Simulation summary

Within PBE, Y4AsP2 in P2/m is found to have a density ρ of 4.51 g/cm^3, a formation energy with respect to competing phases of 20 meV per atom, a cohesive energy (E_coh) of 5.19 eV/atom and a density of states at the Fermi energy of 0.48 per eV per atom.

KBaMnIO6 in F-43m was studied in r2SCAN+U, where its density ρ equals 5.61 g/cm^3 and its formation energy with respect to competing phases equals 64 meV per atom.

Within r2SCAN, Ca2FeN2 in C2/m is found to have a density ρ of 3.49 g/cm^3, a formation energy with respect to competing phases of -27 meV per atom and a cohesive energy (E_coh) of 4.58 eV/atom.

Within r2SCAN, KAuSe2 in P2/m is found to have a density ρ of 5.47 g/cm^3, a formation energy with respect to competing phases of 49 meV per atom and a cohesive energy (E_coh) of 2.99 eV/atom.